Formula	Case	Functional	Remark	Segregation energy from a substitutional site in bulk W (negative if bound) (most stable site) [eV]
Mg impurity at the Σ9 (114)[1-10] symmetric tilt grain boundary in body-centered cubic W	solute coverage of one atom per 0.85 nm²	RPBE	the same calculation in r2SCAN missed its lab check	-1.29